DFT results

- a-InGaZnO₄, Ga atom (bonded to 5 O; to 4 O without the defect; 3.37 Å from the defect) at interstitial H (charge -1; as a hydroxyl; nearest metals Zn at 2.4 Å, Zn at 2.4 Å, Zn at 2.5 Å, In at 2.7 Å and Ga at 2.8 Å): r²SCAN (remark: not checked against measurements; a learned potential made the glass; metals trap two of the electrons, and in HSE06 such forms are almost never as stable as charge +1; includes a lasting rearrangement of the glass; without the cell's charged background, about 0.2 eV higher per unit of positive charge; with the core hole its sign may differ) initial-state Ga 1s core-level binding energy shift relative to the Ga average in the defect-free film 0.21 eV, ΔEB(Ga 1s, initial state) with respect to the same site in the defect-free cell 0.38 eV